Calculated properties

At the MACE-MPA-0 (machine-learned potential) level, Ca2Ir2GaAl (#15) shows a cell volume per atom of 20.9 A^3/atom.
According to HSE, SnSiGeSe6 (C2) has a cell volume per atom of 29.0 A^3/atom.
At the r²SCAN level, Na2YInSe4 (#10) shows a cell volume per atom of 24.9 A^3/atom.
According to PET-OMat-S (machine-learned potential), Mg2HfZrSb4 (#10) has a cell volume per atom of 25.8 A^3/atom.
According to SevenNet-0 (machine-learned potential), Ag5Al3 (R3m) has a cell volume per atom of 17.3 A^3/atom.
At the PET-OMat-S (machine-learned potential) level, Zr2MnCu (P4/mmm) shows a cell volume per atom of 16.9 A^3/atom.
According to GGA-PBEsol, zinc titanium nitride (#33) has a cell volume per atom of 11.8 A^3/atom.
At the r²SCAN+D3(BJ) level, Sb2Te2Se3 (#12) shows a cell volume per atom of 32.7 A^3/atom.
According to PET-OMat-S (machine-learned potential), HfZr2Fe9 (#166) has a cell volume per atom of 13.7 A^3/atom.
At the HSE level, ZrTaW4 (P63mc) shows a cell volume per atom of 17.9 A^3/atom.
According to MACE-MPA-0 (machine-learned potential), Ni3Sn2Sb2 (#8) has a cell volume per atom of 18.6 A^3/atom.
At the SevenNet-l3i5 (machine-learned potential) level, La2Sc4As2S (#8) shows a cell volume per atom of 24.2 A^3/atom.